Computed values

r²SCAN molecular dynamics gives the recoil ejection of AlCl from the surface of (100) surface of aluminum, initially bare, with 6.3 chlorine atoms added per square nanometer (kick along the outward normal to the group fragment of 1 Al and 1 Cl as a whole with ligands that it shared with its neighbours, which has 7 Al-Al and 1 Cl-Al bonds to the surface and whose Al lies 5.03 Å below the highest atom, 1.27 nm² cell at 0 K, one trajectory after a recoil of 4.885 eV) a magnetic moment within the fragment of 1 Al and 1 Cl's atomic spheres (at 14.59 fs) of 0.00 μB, a magnetic moment within the fragment of 1 Al and 1 Cl's atomic spheres (at 26.99 fs) of 0.00 μB, a magnetic moment within the fragment of 1 Al and 1 Cl's atomic spheres (at 43.02 fs) of 0.00 μB, a magnetic moment within the fragment of 1 Al and 1 Cl's atomic spheres (at 63.32 fs) of 0.00 μB, a magnetic moment within the fragment of 1 Al and 1 Cl's atomic spheres (at 86.59 fs) of 0.00 μB and a magnetic moment within the fragment of 1 Al and 1 Cl's atomic spheres (at 109.96 fs) of 0.00 μB.